Simulation summary

TaNbWSi6 (Fmm2), (100) surface, 4.6 Å film; DFT-r2SCAN; surface energy: 2.1 J/m²
(112̄0) ZnAlAsS surface (R3m), 9.8 Å film; DFT-r2SCAN; surface energy: 0.7 J/m²
(001) Pt₆AuCu₅ surface (Immm), 11.6 Å film; DFT-HSE06 (remark: doubtful: it includes the strain energy of another functional's geometry); surface energy: 1.8 J/m²
(001) Ir₆NiGa₅ surface (Immm), 19.1 Å film; DFT-HSE06 (remark: doubtful: it includes the strain energy of another functional's geometry); surface energy: 1.7 J/m²
(001) SrNi₄P₂ surface (P4₂/mnm), 8.7 Å film; DFT-PBEsol; surface energy: 1.6 J/m²
Ti2Rh (I4/mmm), (110) surface, 10.7 Å film; vdW-DF-cx (remark: doubtful: it includes the strain energy of another functional's geometry); surface energy: 2.6 J/m²
(110) BaLa₃ surface (P4/mmm), 7.9 Å film; HISS (remark: doubtful: it includes the strain energy of another functional's geometry); surface energy: 0.5 J/m²
(110) Ni₃Cu surface (P4/mmm), 5.2 Å film; DFT-PBEsol; surface energy: 2.5 J/m²
(110) TiRuCoGe surface (F4̄3m), 8.4 Å film; DFT-HSE06 (remark: doubtful: it includes the strain energy of another functional's geometry); surface energy: 2.2 J/m²
TaRuCoZn (F-43m), (110) surface, 12.7 Å film; DFT-r2SCAN; surface energy: 2.7 J/m²
(010) LaSbP₂ surface (Cm), 7.9 Å film; LAK (remark: doubtful: it includes the strain energy of another functional's geometry); surface energy: 0.7 J/m²
Au3In2Bi2 (C2/m), (001) surface, 11.5 Å film; DFT-HSE06 (remark: doubtful: it includes the strain energy of another functional's geometry); surface energy: 0.2 J/m²
(110) Y₂CoAl surface (P4/mmm), 9.6 Å film; DFT-HSE06 (remark: doubtful: it includes the strain energy of another functional's geometry); surface energy: 1.3 J/m²
(112̄0) InGaAl₃P₅ surface (R3m), 3.9 Å film; DFT-r2SCAN; surface energy: 0.7 J/m²
(001) Ru₄Ir₄Ni surface (I4/mmm), 5.6 Å film; DFT-r2SCAN; surface energy: 3.2 J/m²
(001) RhGe surface (Pnma), 12.9 Å film; optB88-vdW (remark: doubtful: it includes the strain energy of another functional's geometry); surface energy: 1.7 J/m²
(100) Rb₂PBr₅ surface (I4mm), 7.7 Å film; mBEEF (remark: doubtful: it includes the strain energy of another functional's geometry); surface energy: 0.1 J/m²
Co3Pd3Ni (R3m), (11-20) surface, 3.9 Å film; DFT-r2SCAN; surface energy: 1.9 J/m²
(112̄0) CsO₃Br surface (R3m), 6.4 Å film; DFT-PBEsol; surface energy: 0.2 J/m²
(101) La₂Y₄Sn₃O₂ surface (I4/mmm), 4.6 Å film; DFT-r2SCAN; surface energy: 1.0 J/m²
(001) wolframite-type InNbO₄ surface, 10.3 Å film; MACE-MPA-0 (machine-learned potential); surface energy: 1.1 J/m²
(101̄0) AuIn₂Sn₂Sb surface (R3̄m), 9.2 Å film; DFT-r2SCAN; surface energy: 0.3 J/m²
(010) Mg₂NiGa₃ surface (Cmcm), 12.7 Å film; DFT-r2SCAN; surface energy: 1.2 J/m²
(112̄0) Ti₄AlC₂S surface (P6̄m2), 6.2 Å film; PET-MAD-S 1.6 (machine-learned potential); surface energy: 2.5 J/m²
(001) CoNi₄ surface (I4/m), 5.2 Å film; mBEEF (remark: doubtful: it includes the strain energy of another functional's geometry); surface energy: 2.2 J/m²
WMo2Cr (P4/mmm), (110) surface, 4.3 Å film; r2SCAN+rVV10; surface energy: 3.3 J/m²
(110) MnRhNiAl surface (F4̄3m), 4.1 Å film; PET-OMat-S (machine-learned potential); surface energy: 1.8 J/m²
Ga4SiO8 (C2/m), (001) surface, 15.1 Å film; HISS (remark: doubtful: it includes the strain energy of another functional's geometry); surface energy: 1.6 J/m²
CuAl4 (R-3m), (10-11) surface, 12.1 Å film; HISS (remark: doubtful: it includes the strain energy of another functional's geometry); surface energy: 1.0 J/m²
CuHfP2 (P4/nmm), (101) surface, 9.9 Å film; DFT-r2SCAN; surface energy: 1.3 J/m²
MgB2C2 (Pnnm), (001) surface, 9.7 Å film; DFT-HSE06; surface energy: 2.7 J/m²
(112̄0) CdZn₃Te₄ surface (R3m), 8.7 Å film; DFT-HSE06; surface energy: 0.2 J/m²